CuCa<sub>2</sub>Ge<sub>3</sub> [Fmmm, orthorhombic] / r2SCAN meta-GGA / mean interband ε2 from 800 to 2500 nm: 14